Simulation summary

Cr$_5$FeRh$_6$ in Immm, orthorhombic
functional: r²SCAN
DOS(E$_F$): 0.98 per eV per atom

Ca$_2$HfSb$_4$Y in P2/m, monoclinic, 121Sb nuclear gamma resonance (NGR) spectrum
functional: r²SCAN+rVV10
⟨δ⟩ relative to InSb: 1.06 mm/s

P$_3$SSe$_4$Y$_8$ in R$\bar{3}$m, rhombohedral
functional: r²SCAN
mean Bader charge on yttrium atoms: 1.77 e
mean Bader charge on phosphorus atoms: -2.12 e
mean Bader charge on selenium atoms: -1.52 e
mean Bader charge on sulfur atoms: -1.69 e

AgGaO$_8$Se$_2$ in P$\bar{3}$, trigonal
functional: r²SCAN
mean Bader charge on silver atoms: 0.77 e
mean Bader charge on gallium atoms: 2.12 e
mean Bader charge on selenium atoms: 3.00 e
mean Bader charge on oxygen atoms: -1.11 e

K3Na3PbCl8 in R-3m
functional: r²SCAN+rVV10
in-plane (ab) electron effective mass: 0.72 m_0
electron mass parallel to the c-axis: 3.1 m_0

Al$_3$Ba$_2$Mg$_6$ in P$\bar{6}$2m, hexagonal
functional: r²SCAN
shear modulus: 16.4 GPa
Young's modulus: 42.1 GPa
ν: 0.28
theoretical density: 2.61 g/cm³
bulk modulus: 32.4 GPa
A^U: 0.11

Al$_8$In in I4/mmm, tetragonal
functional: r²SCAN
remark: metallic, and in good metals electrons carry most of the heat
ratio of bulk modulus to shear modulus: 2.93
P-wave velocity V$_P$: 5.79 km/s
v$_t$: 2.80 km/s
mean sound velocity v$_m$: 3.15 km/s
θ$_{Debye}$: 365 K
minimum lattice thermal conductivity: 0.96 W/(m K)

Al$_2$CuHf$_2$Pd$_3$ in P3m1, trigonal
functional: r²SCAN
Im ε$_{inter}$ at ħω = 0.5 eV: 36
Im ε$_{inter}$ at ħω = 0.75 eV: 35
Im ε$_{inter}$ at ħω = 1 eV: 28
Im ε$_{inter}$ at ħω = 1.25 eV: 19
Im ε$_{inter}$ at ħω = 1.5 eV: 12
Im ε$_{inter}$ at ħω = 2 eV: 10

Cl$_6$CuFr in P$\bar{1}$, triclinic
functional: r²SCAN
r2SCAN band gap without spin-orbit coupling: 0.80 eV

AlRh$_5$Ta$_2$ in Pbam, orthorhombic
functional: r²SCAN
Im ε$_{inter}$ at ħω = 0.5 eV: 38
Im ε$_{inter}$ at ħω = 0.75 eV: 37
Im ε$_{inter}$ at ħω = 1 eV: 33
Im ε$_{inter}$ at ħω = 1.25 eV: 30
Im ε$_{inter}$ at ħω = 1.5 eV: 31
Im ε$_{inter}$ at ħω = 2 eV: 27

CuS$_4$SbTl$_2$ in I$\bar{4}$, tetragonal
functional: r²SCAN + spin-orbit coupling
SOC-induced valence-band spin splitting: 0.00 meV
valence-band spin-splitting strength α$_v$: 0.13 eV Å
spin-splitting energy ΔE (CB): 49 meV

CoMn2Se4 in C2/m
functional: r²SCAN
second-order elastic constant C$_{44}$: 32.3 GPa
second-order elastic constant C$_{55}$: 32.5 GPa
second-order elastic constant C$_{66}$: 24.4 GPa
second-order elastic constant C$_{15}$: -6.9 GPa
second-order elastic constant C$_{25}$: 4.5 GPa
second-order elastic constant C$_{35}$: 1.4 GPa